Simulation summary

When a defect pair of Al on the Si site and interstitial C in 4H-silicon carbide (4H polytype, charge 0, spin 1/2, on the quasi-cubic site of Si, about Cs symmetry, nucleus: C with 4 Si at 1.88 to 1.91 Å, 2.72 Å from the atom with the most spin, mean of 2 alike) is calculated with DD-PBE0 on HSE06 geometries, the isotropic ¹³C hyperfine coupling constant is 44.3 MHz, the anisotropic ¹³C HFC A_aniso (A∥ = A_iso + 2A_aniso) is 4.02 MHz and the ∫(ρ↑ − ρ↓) dV over the atom's Voronoi cell is 0.042 electrons. When an unsupported (001) nanosheet comprising 6 cationic layers of orthorhombic Pca21-Hf0.5Zr0.5O2 (polar axis c, Hf and Zr in alternate planes, with 1 × (O replaced by N on the positive face and H⁺ added on the negative face) per 26 Å² cell) is calculated with one-shot HSE06 on r²SCAN+rVV10 orbitals and geometries (remark: not checked against measurements; rough, as the bare film leaves this phase), the per-pair energy of placing charges on the bare film's surfaces by reaction with NH3 and elimination of H2O (negative means energetically favourable) is 2.746 eV. When an O vacancy with added S near the interface of amorphous SiO2 on amorphous InGaZnO4 (model 2) (1.2 Å into the amorphous InGaZnO4 from interface 1) is calculated with TASK (remark: one site in one model; one charge is only metastable; the glass itself may hold the carrier; includes a wider rearrangement of the stack; the same calculation in HSE06 missed its lab check), the E(+1/0) − EV, with EV of amorphous InGaZnO4 is -0.69 eV. We ran PBEsol ΔSCF on r²SCAN+rVV10 geometries on a surface Hf atom (bonded to 6 O, and to F of the adsorbate; 0.8 Å below the adsorbate-free surface's top heavy atom) beside reacted ClF3 (split into ClF (on O) and 2 × F (on Hf)) on bare monoclinic HfO2(-111) (coverage 0.76 per nm²) (remark: its lab check passed, but had no case like this; other products may be lower; less sure for a transition metal in a compound) and found that its ΔBE(Hf 4f7/2) vs. the substrate peak is -0.05 eV. We ran PBE0-D3(BJ) on gaseous TiMe(NMe2)3 and found that its molecular dipole moment is 1.37 D, its E(HOMO) is -6.16 eV, its calculated HOMO–LUMO gap is 5.76 eV, its zero-point vibrational energy is 733.6 kJ/mol, its standard molar entropy at 298 K is 555 J/(mol K) and its wavenumber of the strongest IR-active mode in the harmonic approximation is 2973 cm⁻¹. We ran transition-state theory on r²SCAN+rVV10 on MoO2Cl2 adsorbed on a full inhibitor layer of trichloro(propyl)silane (bound by Si(nPr)Cl3 + H* → SiC3H7Cl2* + HCl; 2.7 per nm²) on non-crystalline Al2O3 with 7.2 surface OH groups per square nanometer (1.11 nm² cell) (remark: not checked against measurements; one patch of a glass that a learned potential made; the slab has a lower form; with estimated vibrations) and found that its Arrhenius activation energy for molecular desorption (400 °C) is 0.59 eV, its lg(A/s⁻¹) for desorption of the undissociated molecule, T = 400 °C is 16.4, its log10 of the rate constant for non-dissociative desorption in s⁻¹ at 250 °C is 10.7, its log10 of the rate constant for non-dissociative desorption in s⁻¹ at 400 °C is 12.0 and its log10 of the rate constant for non-dissociative desorption in s⁻¹ at 550 °C is 12.8. We ran r²SCAN+rVV10 on the reaction PH3(g) + H* → PH2* + H2(g) (exchange with a surface group; the two bonds swap partners) at a surface Si atom on H-covered Si(001)-2×1, with one Ge atom just under the site (2.36 nm² cell) and found that its transition-state interatomic distance of the P–Si bond made in the reaction is 2.32 Å, its TS distance between the two H atoms that become bonded is 1.28 Å, its transition-state interatomic distance of the P–H bond broken in the reaction is 1.53 Å, its transition-state interatomic distance of the Si–H bond broken in the reaction is 1.80 Å and its lower bound on the size of the imaginary frequency along the reaction coordinate at the TS is 1367 cm⁻¹. When interstitial C next to interstitial F in diamond cubic Si (Fd-3m) (charge -1, Cs symmetry) is calculated with RPBE at r²SCAN's lattice (remark: further local modes may be missing), the mean bond length d_C–Si from the defect C to its 3 nearest Si atoms (64-atom host supercell, 1×1×1 k-mesh) is 1.800 Å and the length of the F–Si bond at the defect center in a supercell of 64 lattice sites with single-k-point sampling is 1.693 Å. When the reaction C3H9Si* + H2 → C3H10Si + H* at a full inhibitor layer of (dimethylamino)trimethylsilane (bound by SiMe3(NMe2) + H* → SiC3H9* + C2H7N; 2.7 per nm²) on amorphous WO3 with 4.1 OH per nm² (a model of tungsten's native oxide) (1.46 nm² cell) is calculated with ωB97M-V//r²SCAN+rVV10 (remark: r2SCAN+rVV10 missed its lab check on layers' densities and losses; one patch of a glass that a learned potential made), the reaction energy to the adsorbed products, relative to the separated reactants is 1.19 eV, the reaction energy including product desorption, relative to the separated reactants is 1.66 eV and the desorption energy of the gaseous by-product is 0.47 eV. When Al on the Zr site in monoclinic zirconium dioxide (P2_1/c) (net spin 2 μB at charge +1 and 1 μB at charge 0) is calculated with HISS (remark: the same atoms are lower as another defect; such values missed their lab check), the ΔE_rel at q = +1, initial geometry q = 0 is 1.29 eV, the Huang-Rhys parameter for charge state +1, from the relaxed geometry of charge state 0 is 31, the effective phonon energy ħΩ in charge state +1, along the +1/0 configuration coordinate is 37 meV, the ΔE_rel at q = 0, initial geometry q = +1 is 1.39 eV, the Huang-Rhys parameter for charge state 0, from the relaxed geometry of charge state +1 is 31 and the effective phonon energy ħΩ in charge state 0, along the +1/0 configuration coordinate is 40 meV. When solid Zr(C14H24N)(C7H7) (C14H24N has SMILES Cc1c(C(C)(C)C)[n-]c(C(C)(C)C)c1C, C7H7 has SMILES C1=CC=C[CH-]C=C1) (molecular crystal, space group P212121, 4 formula units per primitive cell) is calculated with r²SCAN-D4//rev-vdW-DF2 (remark: the same calculation in rev-vdW-DF2 missed its lab check on differences between like compounds), the magnitude of the static lattice energy (vibrations neglected) is 109.4 kJ/mol, the approximate solid-to-gas enthalpy change at 298 K (static energy change − 2RT) is 104.5 kJ/mol and the D4 term of the sublimation energy excluding zero-point and thermal effects is 75.1 kJ/mol. When the reaction N-H* + MoO2Br2 → N-MoO2Br* + HBr on AlN(0001), with NH2 on three in four of the top Al atoms and NH3 on the rest (1.00 nm² cell) is calculated with rev-vdW-DF2//r²SCAN+rVV10 (remark: r2SCAN+rVV10 missed its lab check on barriers; includes a surface proton's move; the polar slab has an unscreened field), the ETS − EIS, with the adsorbed state as initial state (IS) is 0.53 eV. We ran B2GP-PLYP-D3(BJ)//ωB97X-D3(BJ) on the gas-phase reaction e + NbH3 → NbH2 + H⁺ + 2e (remark: not checked against measurements; a structure keeps a stray imaginary mode) and found that its minimum energy thermochemically required for the reaction at 0 K is 16.24 eV. When an adlayer of HCOO on Pt(111) (1.29 nm² cell) is calculated with RPBE//rev-vdW-DF2 (remark: at best metastable in rev-vdW-DF2; a forced packing, past saturation), the coverage-dependent average formation energy per adsorbate, θ = 10.9 nm⁻², relative to H2O, CH4 and H2 in the gas phase is 3.81 eV. When anatase TiO2 with 1 Ce for Ti in 16 formula units (stress-free, space group C2, the ideal anatase cell's axes a ≤ b) is calculated with DFT-PBEsol (remark: not checked against measurements; includes local shifts around the defects), the average Ti polar off-centering along a is 0.005 Å, the mean polar off-centring of titanium along the b axis is 0.005 Å and the average polar shift of Ti in the c direction is 0.000 Å. We ran rev-vdW-DF2 on SiH4* dissociation to SiH3* + H* on Si/Ru(0001) with 11.8 Si atoms/nm² (1.02 nm² cell) (remark: this method missed its lab check on clean surfaces' barriers; the surface itself rearranges; the layer rearranges into a lower form than its reference; the layer has a lower arrangement that the search missed) and found that its reverse activation barrier from the separately adsorbed products is 1.73 eV. We ran RPBE on rescaled rev-vdW-DF2 geometries on subsurface interstitial O under the Al/Ir-terminated IrAl(110) surface (the most weakly bound atom of an adsorbed layer of 5.9 O atoms/nm² (3 per cell), with the others left on the surface, most stable site up to 2.15 Å deep) (remark: the same calculation in rev-vdW-DF2 missed its lab check on pure metals; metastable, as a structure with another adatom moved lies lower) and found that its energy referenced to oxygen adsorbed on the surface is 2.73 eV. We ran DFT (r2SCAN) on a free-standing 0.77 nm thick (100) film of iridium (Fm-3m) (4 atomic layers, with 6.7 O atoms/nm² adsorbed in an ordered layer on the top face, 300 K, current along [011]) (remark: not checked against measurements) and found that its ballistic conductance per unit width at E − EF = -0.2 eV is 14.4 G₀/nm, its ballistic conductance per unit width at E − EF = -0.1 eV is 13.8 G₀/nm, its ballistic conductance per unit width at E − EF = +0.1 eV is 12.2 G₀/nm and its ballistic conductance per unit width at E − EF = +0.2 eV is 12.4 G₀/nm. When an O atom (bonded to 2 In and 2 Ga; 3.48 Å from the defect) at interstitial H (charge -1; as a hydroxyl; nearest metals Ga at 2.5 Å, In at 2.6 Å, Ga at 2.8 Å, In at 3.2 Å and In at 3.3 Å) in In-Ga-O in the amorphous phase (In:Ga at. ratio 1:1) is calculated with HSE06 on r²SCAN geometries (remark: such values missed their lab check; a learned potential made the glass; metals trap two of the electrons, and in HSE06 such forms are almost never as stable as charge +1), the oxygen-17 quadrupolar coupling C_Q is 2.10 MHz. When the (501) surface of NiAl (Pm-3m) (unreconstructed, vicinal to Al-ended (100), second lowest-energy edge termination in PBEsol at midway chemical potentials, whose least coordinated atom is Al with 6 neighbours, with 0.5 more Al atoms per period than the crystal and its terraces would have) is calculated with LDA on rescaled PBEsol geometries (remark: not checked against measurements; may include a rearrangement that the flat terrace's cell can't make), the surface energy σ (chemical potentials midway between the pure elements' limits) is 2.4 J/m^2. When an interstitial H atom in beta-silicon nitride (P6_3/m) (charge -1) is calculated with DFT (r2SCAN), the on-site force constant of H along the softest direction is 7.5 eV/Å², the on-site force constant of H along the intermediate principal axis is 11.7 eV/Å² and the on-site force constant of H along the stiffest direction is 15.3 eV/Å². We ran r²SCAN+rVV10 on anatase TiO2 with 3 Ti replaced by Sc plus 1 Sc interstitial per 16 f.u. (lowest arrangement found, stress-free) (remark: this method missed its lab check; the rutile cell can't hold a distortion that may lower it; these methods wrongly put other TiO2 phases below rutile) and found that its ΔE vs. rutile is 22.5 meV per formula unit. When Rb2Hg7 (P-3m1) (r2SCAN structure) is calculated with LAK, the areal ballistic conductance for transport normal to the (0001) plane is 0.234 ×10¹⁵ S/m², the areal ballistic conductance for transport normal to the (10-10) plane is 0.226 ×10¹⁵ S/m², the areal ballistic conductance for transport normal to the (11-20) plane is 0.230 ×10¹⁵ S/m² and the areal ballistic conductance for transport normal to the (10-11) plane is 0.242 ×10¹⁵ S/m². We ran DD-RSH-CAM on an interstitial Na atom in PZT 50/50 (R3m) (remark: a lower state may be missing; this method missed its lab check on levels) and found that its 0–0 transition energy for hole capture starting from charge state 0 is 3.11 eV, its E_rel (h⁺ capture at q = 0) is 1.04 eV, its average phonon energy for hole capture in charge state 0 is 80 meV, its classical barrier for nonradiative hole capture in charge state 0 is 1.03 eV, its vertical emission energy for radiative hole capture by the 0 state is 2.07 eV and its emission linewidth at 300 K for hole capture by the 0 charge state is 0.71 eV.